r2SCAN meta-GGA gives PbZnSTe (R3m) a V/N of 30.8 Å3/atom. MACE-MPA-0 (machine-learned potential) predicts that RuMo (No. 187) has a V/N of 14.9 Å3/atom. DFT-LDA gives ZnMg3N (No. 221) a DOS within ~0.2 eV of EF of 0.342 states/eV per atom. rev-vdW-DF2 predicts that AlB3N4 (No. 187) (at p = 6 GPa) has a theoretical VBM–CBM gap of 0.00 eV. r²SCAN+rVV10 predicts that 51R-SiC (R3m) (+0.75% uniaxial strain along [0001]) has an electron effective mass of 0.47 m0. Measurements on unstrained SiC (α, P63mc) find an electron mass of 0.6 m_e (averaged effective mass). DFT (PBEsol) predicts that Os (P63/mmc) (+2% uniaxial strain along [11-20], other dimensions held) has a mean nearest-neighbour distance of 2.675 Å, a shortest Os–neighbor distance in the first coordination shell of 2.675 Å and a maximum first-shell bond length around osmium of 2.784 Å. r2SCAN meta-GGA gives Ni4Pd3Ge4Si (No. 107) (+2% equibiaxial strain in (001)) a V/N of 14.0 Å3/atom. SevenNet-l3i5 (machine-learned potential) gives WVO5 (No. 107) (remark: without LO-TO splitting) a highest Γ-point phonon frequency of 968 1/cm.